Simulation summary

* the reaction TiCpCl* → Ti(Cp)* + Cl* on Si-terminated C54-TiSi2(111): rev-vdW-DF2 (remark: this method puts whole depositions too far uphill) ΔE_rxn (species adsorbed separately) -0.13 eV
* scission of surface-bound CH₃NH₂ into surface-bound CH₃ and NH₂ on Mo(110): optB88-vdW//rev-vdW-DF2 (remark: not checked against measurements) ΔE_rxn (species adsorbed separately) -1.15 eV
* the reaction CHCHCHCHCHCHCHCH* → CHCHCHCHCHCHCCH* + H* on Cu(111): RPBE//rev-vdW-DF2 (remark: not checked against measurements) ΔE_rxn (species adsorbed separately) 0.54 eV
* CH₃CHOH* → CH₂CHOH* + H* on Ni(111): rev-vdW-DF2 (remark: not checked against measurements) ΔE_rxn (species adsorbed separately) -0.29 eV
* pristine (100) surface of TiN, reaction Ru(EtCp)2 → C14H17Ru* + H* (by C-H scission, on the surface's metal atoms; Ru(EtCp)2 = bis(ethylcyclopentadienyl)ruthenium) at a full inhibitor layer of N,N-dimethylaniline (bound by PhNMe2 → C8H10N* + ½ H2; 2.2 per nm²), less one molecule per cell,, cell footprint 1.78 nm²: rev-vdW-DF2//r²SCAN+rVV10 (remark: not checked against measurements; its electronic state is in doubt) reaction energy from the separated reactants to the adsorbed products 0.87 eV
* amorphous SiO₂ with 4.1×10¹⁴ OH/cm², reaction O-H* + Ru(EtCp)(dmpd) → O-Ru(EtCp)* + Hdmpd (Ru(EtCp)(dmpd) = (2,4-dimethylpentadienyl)(ethylcyclopentadienyl)ruthenium), cell footprint 1.45 nm²: HSE06-D3(BJ)//r²SCAN+rVV10 (remark: not checked against measurements; one patch of a glass that a learned potential made; the slab has a lower form) reaction energy from the separated reactants to the adsorbed products -0.90 eV, reaction energy from the separated reactants to the separated products 0.80 eV, overall reaction energy, separated reactants to separated products (annealed surface) 0.65 eV, energy required to desorb the gaseous product 1.70 eV
* the reaction SiHI* → SiH* + I* on Si-terminated ZrSi2(021) (axes c < a < b): RPBE//rev-vdW-DF2 (remark: not checked against measurements) ΔE_rxn (species adsorbed separately) -0.75 eV
* the reaction Ni(EtCp)* → Ni(cyclo[C(CHCH3)CHCHCHCH])* + H* on Ni/Si-terminated NiSi(111): r²SCAN+rVV10//rev-vdW-DF2 (remark: this method puts whole depositions too far uphill) ΔE_rxn (species adsorbed separately) -0.82 eV
* non-crystalline RuO₂ skin on Ru(0001) carrying 3.8 OH groups per nm² (native oxide of ruthenium, modelled), reaction BuSH → SBu* + H* (by S-H scission; BuSH = butanethiol), cell footprint 1.57 nm²: optB88-vdW//r²SCAN+rVV10 (remark: not checked against measurements; its electronic state is in doubt; one patch of a glass that a learned potential made) reaction energy from the separated reactants to the adsorbed products -1.47 eV
* decomposition of adsorbed Al(Me-amd)I to adsorbed Al(Me-amd) and adsorbed I on CoAl(110) terminated by both Al and Co, Me-amd: N,N'-dimethylacetamidinate: RPBE//rev-vdW-DF2 (remark: this method puts whole depositions too far uphill; a bond is so stretched that an adsorbate may be little more than its pieces) ΔE_rxn (species adsorbed separately) -0.15 eV
* CH₂-bridged OSG (SiCOH) with CH₂ at 25% of the bridging sites (modeled as Si₃₂C₁₆O₄₈H₃₂), reaction Si-C + H2 → Si-H + H-C of one molecule with one Si-C bond, scission of one 1.87 Å bond chosen for its low-energy product, with 2 O and 2 C around the attacked silicon and 2 H and 2 Si around the leaving carbon, whose other bonds lie 107°, 111° and 116° from it: r²SCAN+rVV10 (remark: this method missed its lab check on reaction energies; the glass is a bond-switching model) ΔE_rxn (vs. free molecule + empty glass, negative = favourable) -0.14 eV
* reaction chd* → cyclo[CH2CHCHCHCHCH]* + H* on Si-terminated hexagonal MoSi2(10-11), chd: 1,3-cyclohexadiene: RPBE//rev-vdW-DF2 (remark: not checked against measurements) ΔE_rxn (species adsorbed separately) 0.57 eV
* the reaction CH3N(CH3)CCH2* → CH3N(CH3)CCH* + H* on Al/Ni-terminated NiAl(110): r²SCAN+rVV10//rev-vdW-DF2 (remark: not checked against measurements) ΔE_rxn (species adsorbed separately) 0.08 eV
* CCHO* → CCO* + H* on Ru(101̄5): RPBE//rev-vdW-DF2 (remark: not checked against measurements) ΔE_rxn (species adsorbed separately) 0.01 eV
* Si0.5Ge0.5(100)-(2×1), with one Cl on each dimer atom, reaction Cl* + Si2H6 → H* + SiH2(SiH3)Cl, 1.22 nm² cell: r²SCAN+rVV10 (remark: not checked against measurements; one random arrangement of the alloy) reaction energy from the separated reactants to the adsorbed products -0.18 eV, reaction energy from the separated reactants to the separated products -0.01 eV, energy required to desorb the gaseous product 0.17 eV
* AlH₂Br* → AlH₂* + Br* on the Al-terminated Al₃Ta(110) surface: optB88-vdW//rev-vdW-DF2 (remark: this method puts whole depositions too far uphill) ΔE_rxn (species adsorbed separately) 0.49 eV